{"formula": "Rb2B2Se7", "sg": "P-1", "xc": "SG4", "calculated largest gap near E_F [eV]": 1.789, "calculated HOMO-LUMO energy gap ΔE_HL [eV]": 1.789}
{"formula": "La6Ni4N6SbP3", "sg": "Amm2", "xc": "DFT (r2SCAN)", "average volume per atom [Å³/atom]": 16}